Simulation summary

| Compound | Symmetry | System | Functional | Remark | Electron effective mass [m_e] |
|---|---|---|---|---|---|
| orthorhombic Cd4SeTe5Zn2 | Pmm2 | +2.4% biaxial strain in the (010) plane | r2SCAN | - | 0.09 |
| orthorhombic BaO6PbZr2 | Pmm2 | -1.5% biaxial strain in the (001) plane | vdW-DF | doubtful | 0.68 |